orthorhombic Sr2CaSe3 (Cmcm) by DFT-HSE06 -> density 4.241 g/cm³, mean NN distance 3.064 Å, length of lattice vector a 12.74 Å, lattice parameter b 7.356 Å, lattice constant c 7.555 Å, avg. distance from Ca to its 6 NNs 3.053 Å
monoclinic SrB2S4 (Cc), Bi_S defect (site 2 of 4), 1/24 substitution by r2SCAN+D4 -> energy of substitution 3.9 eV
AmI2 (P21/c), (001) surface, 11.4 Å film by DFT-PBEsol -> surface energy per unit area 0.3 J/m2
NiAs-type CoS(10-10) surface, 8.6 Å thick film by DFT-PBEsol -> mean density of states in a window of roughly ±0.2 eV centred on EF 0.908 states/eV per atom